* Zr3NiAgCuAl3 in P-6: SCAN DOS within ~0.2 eV of EF 0.469 states/eV per atom
* TaNb5 in Cmmm: LDA DOS within ~0.2 eV of EF 1.424 states/eV per atom
* Ti2Ge in I4/mcm: r2SCAN DOS within ~0.2 eV of EF 0.458 states/eV per atom, polarization-averaged intraband plasma energy 3.428 eV, Drude plasma frequency for light polarized in the basal plane 2.725 eV, c-axis unscreened plasma energy 4.517 eV, bulk resistivity × MFP, directional mean 17.11 10⁻¹⁶ Ω m², ab-plane ρ × λ 25.02 10⁻¹⁶ Ω m²
* YNiCdSi2 in I-4m2, on the lattice of YNiZnSi2: optB86b-vdW DOS within ~0.2 eV of EF 0.226 states/eV per atom